1. Ni₂AgIn₃ [Cmmm]: PBEsol+DMFT largest lasting moment of a d shell in the paramagnet 0.064 μB, largest instantaneous moment of a d shell 0.960 μB, mass enhancement of the quasiparticles 1.215
2. Ni₃Sb [I4/mmm]: PBEsol+DMFT largest lasting moment of a d shell in the paramagnet 0.093 μB, largest instantaneous moment of a d shell 0.966 μB, mass enhancement of the quasiparticles 1.475